{"formula": "InGaAs (In content 18.75%)–Al₀.₆₂₅Ga₀.₃₇₅As₀.₈₇₅P₀.₁₂₅ heterointerface, coherently strained to (001)-oriented GaAs", "xc": "HSE06 with spin–orbit coupling", "Ec(Al₀.₆₂₅Ga₀.₃₇₅As₀.₈₇₅P₀.₁₂₅) - Ec(In₀.₁₈₇₅Ga₀.₈₁₂₅As) [eV]": 0.437, "Ev(In₀.₁₈₇₅Ga₀.₈₁₂₅As) - Ev(Al₀.₆₂₅Ga₀.₃₇₅As₀.₈₇₅P₀.₁₂₅) [eV]": 0.477, "calculated Eg(In₀.₁₈₇₅Ga₀.₈₁₂₅As) [eV]": 1.03, "calculated Eg(Al₀.₆₂₅Ga₀.₃₇₅As₀.₈₇₅P₀.₁₂₅) [eV]": 1.95}
{"formula": "MgZnO (Mg content 12.5%)–ZnO heterointerface, coherently strained to (0001)-oriented Mg₀.₁₂₅Zn₀.₈₇₅O", "xc": "HSE06 with spin–orbit coupling", "Ec(ZnO) - Ec(Mg₀.₁₂₅Zn₀.₈₇₅O) [eV]": -0.179, "calculated Eg(Mg₀.₁₂₅Zn₀.₈₇₅O) [eV]": 2.74, "calculated Eg(ZnO) [eV]": 2.47}
{"formula": "GaAsSb (Sb content 87.5%)–Al₀.₂₅Ga₀.₇₅As₀.₅Sb₀.₅ heterointerface, coherently strained to (001)-oriented InP", "xc": "HSE06 with spin–orbit coupling", "Ec(Al₀.₂₅Ga₀.₇₅As₀.₅Sb₀.₅) - Ec(GaAs₀.₁₂₅Sb₀.₈₇₅) [eV]": -0.0939, "Ev(GaAs₀.₁₂₅Sb₀.₈₇₅) - Ev(Al₀.₂₅Ga₀.₇₅As₀.₅Sb₀.₅) [eV]": 0.495, "calculated Eg(GaAs₀.₁₂₅Sb₀.₈₇₅) [eV]": 0.659, "calculated Eg(Al₀.₂₅Ga₀.₇₅As₀.₅Sb₀.₅) [eV]": 1.06}
{"formula": "In₀.₄₃₇₅Ga₀.₅₆₂₅As₀.₆₂₅Sb₀.₃₇₅–In₀.₁₈₇₅Al₀.₈₁₂₅As₀.₅₆₂₅Sb₀.₄₃₇₅ heterointerface, coherently strained to (001)-oriented InP", "xc": "HSE06 with spin–orbit coupling", "Ec(In₀.₁₈₇₅Al₀.₈₁₂₅As₀.₅₆₂₅Sb₀.₄₃₇₅) - Ec(In₀.₄₃₇₅Ga₀.₅₆₂₅As₀.₆₂₅Sb₀.₃₇₅) [eV]": 0.737, "Ev(In₀.₄₃₇₅Ga₀.₅₆₂₅As₀.₆₂₅Sb₀.₃₇₅) - Ev(In₀.₁₈₇₅Al₀.₈₁₂₅As₀.₅₆₂₅Sb₀.₄₃₇₅) [eV]": 0.409, "calculated Eg(In₀.₄₃₇₅Ga₀.₅₆₂₅As₀.₆₂₅Sb₀.₃₇₅) [eV]": 0.404, "calculated Eg(In₀.₁₈₇₅Al₀.₈₁₂₅As₀.₅₆₂₅Sb₀.₄₃₇₅) [eV]": 1.55}
{"formula": "ZnMgTe (Zn content 31.25%)–HgZnTe (Hg content 62.5%) heterointerface, coherently strained to (001)-oriented Hg₀.₆₂₅Zn₀.₃₇₅Te", "xc": "HSE06 with spin–orbit coupling", "Ec(Hg₀.₆₂₅Zn₀.₃₇₅Te) - Ec(Zn₀.₃₁₂₅Mg₀.₆₈₇₅Te) [eV]": -1.32, "Ev(Zn₀.₃₁₂₅Mg₀.₆₈₇₅Te) - Ev(Hg₀.₆₂₅Zn₀.₃₇₅Te) [eV]": -0.777, "calculated Eg(Zn₀.₃₁₂₅Mg₀.₆₈₇₅Te) [eV]": 2.53, "calculated Eg(Hg₀.₆₂₅Zn₀.₃₇₅Te) [eV]": 0.426}
{"formula": "Ge–SiGe (Ge content 71.875%) heterointerface, coherently strained to (001)-oriented Ge", "xc": "HSE06 with spin–orbit coupling", "Ec(Si₀.₂₈₁₂₅Ge₀.₇₁₈₇₅) - Ec(Ge) [eV]": -0.114, "Ev(Ge) - Ev(Si₀.₂₈₁₂₅Ge₀.₇₁₈₇₅) [eV]": 0.172, "calculated Eg(Ge) [eV]": 0.716, "calculated Eg(Si₀.₂₈₁₂₅Ge₀.₇₁₈₇₅) [eV]": 0.774}
{"formula": "Al₀.₅₆₂₅Ga₀.₄₃₇₅As₀.₈₇₅Sb₀.₁₂₅–In₀.₁₂₅Ga₀.₈₇₅As₀.₃₁₂₅P₀.₆₈₇₅ heterointerface, coherently strained to (001)-oriented GaAs", "xc": "HSE06 with spin–orbit coupling", "Ec(In₀.₁₂₅Ga₀.₈₇₅As₀.₃₁₂₅P₀.₆₈₇₅) - Ec(Al₀.₅₆₂₅Ga₀.₄₃₇₅As₀.₈₇₅Sb₀.₁₂₅) [eV]": -0.0550, "Ev(Al₀.₅₆₂₅Ga₀.₄₃₇₅As₀.₈₇₅Sb₀.₁₂₅) - Ev(In₀.₁₂₅Ga₀.₈₇₅As₀.₃₁₂₅P₀.₆₈₇₅) [eV]": 0.162, "calculated Eg(Al₀.₅₆₂₅Ga₀.₄₃₇₅As₀.₈₇₅Sb₀.₁₂₅) [eV]": 1.66, "calculated Eg(In₀.₁₂₅Ga₀.₈₇₅As₀.₃₁₂₅P₀.₆₈₇₅) [eV]": 1.77}
{"formula": "In₀.₅Ga₀.₅As₀.₃₁₂₅P₀.₆₈₇₅–In₀.₁₈₇₅Al₀.₀₆₂₅Ga₀.₇₅P heterointerface, coherently strained to (110)-oriented GaAs", "xc": "HSE06 with spin–orbit coupling", "Ec(In₀.₁₈₇₅Al₀.₀₆₂₅Ga₀.₇₅P) - Ec(In₀.₅Ga₀.₅As₀.₃₁₂₅P₀.₆₈₇₅) [eV]": 0.209, "Ev(In₀.₅Ga₀.₅As₀.₃₁₂₅P₀.₆₈₇₅) - Ev(In₀.₁₈₇₅Al₀.₀₆₂₅Ga₀.₇₅P) [eV]": 0.219, "calculated Eg(In₀.₅Ga₀.₅As₀.₃₁₂₅P₀.₆₈₇₅) [eV]": 1.55, "calculated Eg(In₀.₁₈₇₅Al₀.₀₆₂₅Ga₀.₇₅P) [eV]": 1.97}
{"formula": "β-Al₁.₅In₀.₂₅Ga₀.₂₅O₃–β-AlGaO₃ heterointerface, coherently strained to (010)-oriented β-AlGaO₃", "xc": "a dielectric-dependent hybrid with spin–orbit coupling", "Ec(β-AlGaO₃) - Ec(β-Al₁.₅In₀.₂₅Ga₀.₂₅O₃) [eV]": 0.173, "calculated Eg(β-Al₁.₅In₀.₂₅Ga₀.₂₅O₃) [eV]": 6.40, "calculated Eg(β-AlGaO₃) [eV]": 6.41}
{"formula": "In₀.₆₂₅Al₀.₁₂₅Ga₀.₂₅As–InGaAs (In content 31.25%) heterointerface, coherently strained to (001)-oriented In₀.₃₇₅Al₀.₆₂₅As", "xc": "HSE06 with spin–orbit coupling", "Ec(In₀.₃₁₂₅Ga₀.₆₈₇₅As) - Ec(In₀.₆₂₅Al₀.₁₂₅Ga₀.₂₅As) [eV]": -0.0143, "Ev(In₀.₆₂₅Al₀.₁₂₅Ga₀.₂₅As) - Ev(In₀.₃₁₂₅Ga₀.₆₈₇₅As) [eV]": -0.0169, "calculated Eg(In₀.₆₂₅Al₀.₁₂₅Ga₀.₂₅As) [eV]": 0.750, "calculated Eg(In₀.₃₁₂₅Ga₀.₆₈₇₅As) [eV]": 0.719}
{"formula": "Si0.84375Ge0.15625/Si0.59375Ge0.28125Sn0.125 on Si(001)", "xc": "HSE06 with spin–orbit coupling", "Ec(Si₀.₅₉₃₇₅Ge₀.₂₈₁₂₅Sn₀.₁₂₅) - Ec(Si₀.₈₄₃₇₅Ge₀.₁₅₆₂₅) [eV]": 0.0255, "Ev(Si₀.₈₄₃₇₅Ge₀.₁₅₆₂₅) - Ev(Si₀.₅₉₃₇₅Ge₀.₂₈₁₂₅Sn₀.₁₂₅) [eV]": -0.551, "calculated Eg(Si₀.₈₄₃₇₅Ge₀.₁₅₆₂₅) [eV]": 1.00, "calculated Eg(Si₀.₅₉₃₇₅Ge₀.₂₈₁₂₅Sn₀.₁₂₅) [eV]": 0.475}
{"formula": "In₀.₄₃₇₅Al₀.₅₆₂₅As₀.₅Sb₀.₅–InAs heterointerface, coherently strained to (001)-oriented InAs", "xc": "HSE06 with spin–orbit coupling", "Ec(InAs) - Ec(In₀.₄₃₇₅Al₀.₅₆₂₅As₀.₅Sb₀.₅) [eV]": -0.966, "Ev(In₀.₄₃₇₅Al₀.₅₆₂₅As₀.₅Sb₀.₅) - Ev(InAs) [eV]": 0.115, "calculated Eg(In₀.₄₃₇₅Al₀.₅₆₂₅As₀.₅Sb₀.₅) [eV]": 1.15, "calculated Eg(InAs) [eV]": 0.300}
{"formula": "InAs–In₀.₅₆₂₅Al₀.₃₁₂₅Ga₀.₁₂₅As₀.₈₁₂₅Sb₀.₁₈₇₅ heterointerface, coherently strained to (001)-oriented InAs", "xc": "HSE06 with spin–orbit coupling", "Ec(In₀.₅₆₂₅Al₀.₃₁₂₅Ga₀.₁₂₅As₀.₈₁₂₅Sb₀.₁₈₇₅) - Ec(InAs) [eV]": 0.449, "Ev(InAs) - Ev(In₀.₅₆₂₅Al₀.₃₁₂₅Ga₀.₁₂₅As₀.₈₁₂₅Sb₀.₁₈₇₅) [eV]": -0.0763, "calculated Eg(InAs) [eV]": 0.300, "calculated Eg(In₀.₅₆₂₅Al₀.₃₁₂₅Ga₀.₁₂₅As₀.₈₁₂₅Sb₀.₁₈₇₅) [eV]": 0.673}
{"formula": "InGaAs (In content 37.5%)–GaAsP (P content 43.75%) heterointerface, coherently strained to (001)-oriented GaAs", "xc": "HSE06 with spin–orbit coupling", "Ec(GaAs₀.₅₆₂₅P₀.₄₃₇₅) - Ec(In₀.₃₇₅Ga₀.₆₂₅As) [eV]": 0.574, "Ev(In₀.₃₇₅Ga₀.₆₂₅As) - Ev(GaAs₀.₅₆₂₅P₀.₄₃₇₅) [eV]": 0.274, "calculated Eg(In₀.₃₇₅Ga₀.₆₂₅As) [eV]": 0.823, "calculated Eg(GaAs₀.₅₆₂₅P₀.₄₃₇₅) [eV]": 1.67}
{"formula": "GaSb/InAs0.75P0.25 on AlAs0.125Sb0.875(001)", "xc": "HSE06 with spin–orbit coupling", "Ec(InAs₀.₇₅P₀.₂₅) - Ec(GaSb) [eV]": -0.764, "Ev(GaSb) - Ev(InAs₀.₇₅P₀.₂₅) [eV]": 0.611, "calculated Eg(GaSb) [eV]": 0.598, "calculated Eg(InAs₀.₇₅P₀.₂₅) [eV]": 0.445}
{"formula": "InAlSb (In content 18.75%)–In₀.₇₅Al₀.₂₅As₀.₇₅Sb₀.₂₅ heterointerface, coherently strained to (110)-oriented GaSb", "xc": "HSE06 with spin–orbit coupling", "Ec(In₀.₇₅Al₀.₂₅As₀.₇₅Sb₀.₂₅) - Ec(In₀.₁₈₇₅Al₀.₈₁₂₅Sb) [eV]": -0.954, "Ev(In₀.₁₈₇₅Al₀.₈₁₂₅Sb) - Ev(In₀.₇₅Al₀.₂₅As₀.₇₅Sb₀.₂₅) [eV]": 0.282, "calculated Eg(In₀.₁₈₇₅Al₀.₈₁₂₅Sb) [eV]": 1.19, "calculated Eg(In₀.₇₅Al₀.₂₅As₀.₇₅Sb₀.₂₅) [eV]": 0.515}